Within DFT-r2SCAN, intermetallic Ni2MnHg in Fm-3m, no. 225 is found to have a volume of 13.8 Å³/atom.

Within MACE-MPA-0 (machine-learned potential), Hf2ZrTi2N5 in R-3m (+0.75% uniaxial strain along [0001]) is found to have a volume of 11.0 Å³/atom.